DFT results

Calculations on N on O's site in amorphous InGaZnO4 (cooled at 270 K/ps) (at an O site originally bonded to Ga at 1.88 Å, In at 2.08 Å, Zn at 2.28 Å, In at 2.36 Å) with DD-PBE0 (remark: a learned potential made the glass; not checked against measurements, and a related check on crystals missed; one site in one model; includes a lasting rearrangement of the glass) yield a transition level below conduction band (+1/-1) of 1.61 eV and a transition level above valence band (+1/-1) of 1.97 eV.